Computed values

Compound & Case & Theory & Remark & Result \\
\hline
amorphous InGaO_x (In/Ga = 3/1) & O atom (bonded to 1 In and 2 Ga at 1.82 to 2.15 Å) (the lower in coupling of 2 such), sample 4, generated by quenching, no defect introduced & r2SCAN meta-GGA & such values missed their lab check; a learned potential made the glass & ¹⁷O quadrupole coupling C_Q (eQV_zz/h) -5.39 MHz; quadrupolar asymmetry parameter η$_{Q}$ 0.53 \\
amorphous InGaZnO4 & O atom (bonded to 2 Ga and 1 Zn; 2.75 Å from the defect) at interstitial H (charge -1; as a hydroxyl; nearest metals Ga at 2.5 Å, Ga at 2.5 Å, Zn at 2.6 Å, Zn at 3.0 Å and In at 3.3 Å) & HSE06 on r2SCAN geometries & such values missed their lab check; a learned potential made the glass; it may ionize in a larger cell; metals trap two of the electrons, and in HSE06 such forms are almost never as stable as charge +1; includes a lasting rearrangement of the glass & ¹⁷O quadrupole coupling C_Q (eQV_zz/h) 6.04 MHz \\